DFT results

formula	space group	theory	result
FeBa2SbSe5	No. 62	HSE06	theoretical least direct gap 1.94 eV; theoretical band gap with spin-orbit coupling 1.75 eV
Zr2MnTl2Te6	No. 12	r²SCAN+rVV10 shifted to the HSE06 gap	refractive index at 589 nm (at 40° from a) 3.55; refractive index at 589 nm (at 24° from c) 3.71; refractive index at 589 nm (at 7° from b) 3.95
InNaRb2Cl6	No. 14	r²SCAN+rVV10	mean Bader basin volume (Rb) 28.3 Å³; mean Bader basin volume (Na) 8.7 Å³; mean Bader basin volume (In) 13.3 Å³; mean Bader basin volume (Cl) 32.7 Å³
Cs2CaC2O6	No. 166	r2SCAN	electrons per atom (filled shells, Cs 5p) 5.9; band centre from the valence band top (filled shells, Cs 5p) -6.95 eV; electrons per atom (filled shells, C 2p) 1.4; band centre from the valence band top (filled shells, C 2p) -5.82 eV; electrons per atom (filled shells, O 2p) 4.9; band centre from the valence band top (filled shells, O 2p) -3.02 eV
TlGaP2S7	C2	r2SCAN	electron mass (at 21° from [10−1]) 0.97 m_e; electron mass (along b) 1.5 m_e; electron mass (at 4° from [101]) 2.2 m_e
rubidium ozonide (RbO3)	No. 14	r²SCAN shifted to the HSE06 gap	onset of direct absorption at 1 per μm 3.38 eV; theoretical onset above band gap 0.11 eV; onset of direct absorption at 10 per μm 3.42 eV; direct absorption at 589 nm 0.00 per μm; efficiency of an ideal solar cell 0.5 μm thick by direct absorption 0.8 %
Ca4RuSn	C2/c	r2SCAN	site moments (Ru) 0.81 μB; site moments (Sn) -0.04 μB
Sn2B2O5	No. 1	r2SCAN	elastic constant (C44) 49.5 GPa; elastic constant (C55) 42.4 GPa; elastic constant (C66) 21.1 GPa; elastic constant (C14) -0.1 GPa; elastic constant (C15) 0.0 GPa; elastic constant (C16) -4.4 GPa
Ta2Te3	C2/m	r²SCAN+rVV10	states at the Fermi level per eV per atom of its element (Ta 5d) 0.51; states at the Fermi level per eV per atom of its element (Te 5s) 0.007; states at the Fermi level per eV per atom of its element (Te 5p) 0.16
NpPb2Na3Se6	No. 12	r²SCAN+rVV10	sizes of spin moments (with spin-orbit coupling, Np) 2.80 μB; net spin moment (with spin-orbit coupling) 2.58 μB per formula unit
C8H14O6	No. 4	r²SCAN+rVV10 shifted to the HSE06 gap	refractive index at long wavelengths 1.55; electronic permittivity 2.41; refractive index at 589 nm 1.56; birefringence at long wavelengths 0.072; birefringence at 589 nm 0.076; Abbe number 70
FeLi3K2O4	No. 14	r²SCAN+U	volume 12 Å³/atom